Simulation summary

Crystal  Space group  System  Method  ¹³C hyperfine tensor eigenvalue with the smallest absolute value [MHz]  ¹³C hyperfine tensor eigenvalue with the second-largest absolute value [MHz]  ¹³C hyperfine tensor eigenvalue with the largest absolute value [MHz]  Core polarisation term of the ¹³C isotropic HFCC [MHz]
4H-SiC  P63mc  Ni on Si's site, 4H polytype, charge +1, spin 1/2, on the hexagonal site of Si, about Cs symmetry, nucleus: C with 4 Si at 1.88 to 1.89 Å, 4.75 Å from the atom with the most spin  HSE06 hybrid DFT  6.21  6.24  12.8  -2.03